Calculated properties

Compound & Symmetry & Method & Result \\
\hline
monoclinic Ga2S3 & Cc & r²SCAN+rVV10, without spin-orbit coupling, averaged at 300 K, over all directions & mean hole mass 1.31 mₑ \\
gallium vanadate & R-3 & r²SCAN+rVV10 & density 4.14 g/cm³; energy above competing phases 116 meV/atom; cohesive energy 5.46 eV/atom \\